Computed values

Within LDA, CaIn₂GeCl₆ (space group R3, #146) (remark: doubtful: it includes the strain energy of another functional's geometry) is found to have a formation energy of -1.37 eV/atom.